UCrB4 (space group #55) by r²SCAN => largest spin moment within a sphere 1.37 μB, mean spin splitting in the top 1 eV of filled states 0.025 eV, mean spin splitting in the bottom 1 eV of empty states 0.021 eV, largest spin polarisation of a current 29 %, best other order less best altermagnet 3.4 meV per magnetic atom
BiSrF<sub>5</sub> (space group Pbcm) by r2SCAN shifted to the HSE06 gap => refractive index at 589 nm (along a) 1.64, refractive index at 589 nm (along b) 1.63, refractive index at 589 nm (along c) 1.67
PtRu<sub>6</sub>V<sub>5</sub> (space group Immm) by r²SCAN => states at Fermi level with spin-orbit coupling 0.75 per eV per atom, cohesive energy with spin-orbit coupling 5.70 eV/atom
Al<sub>6</sub>Ag<sub>4</sub>Ca (space group P-6m2) by r²SCAN => plasma frequency 4.70 eV, rms Fermi velocity 6.84 ×10⁵ m/s, resistivity times mean free path 18.4 ×10⁻¹⁶ Ω m², lowest plasma frequency 4.12 eV, highest plasma frequency 5.67 eV, resistivity times mean free path along best axis 13.9 ×10⁻¹⁶ Ω m²